Calculated properties

SiO$_2$(101) surface (α-cristobalite) bearing 4.9 OH/nm² as single silanols, reaction O-H* + Sb(OEt)3 → O-Sb(OEt)2* + EtOH (first ligand exchange), cell cross-section 1.63 nm² parallel to the surface; rev-vdW-DF2//r²SCAN+rVV10 (remark: r2SCAN+rVV10 missed its lab check on barriers; a lower path may exist); energy barrier measured from the adsorbed state 0.52 eV; transition-state energy relative to the separated reactants -0.66 eV; reverse barrier from the adsorbed products 0.79 eV; energetic span δE, max(E$_j$ − E$_i$) with state j after state i, desorption included 0.79 eV
otherwise H-covered Si(110), reaction SiH4(g) → SiH3* + H* (dissociative adsorption) at two top atoms that surface each other across a trough (bare Si and bare Si), 1.25 nm² cell; RPBE//r²SCAN+rVV10 (remark: r2SCAN+rVV10 missed its lab check on barriers; a barrierless path may exist); energy barrier measured from the adsorbed state 0.27 eV; transition-state energy relative to the separated reactants 0.36 eV; ΔE‡_rev 2.21 eV; overall energy barrier (largest rise from any state to a later one) 0.36 eV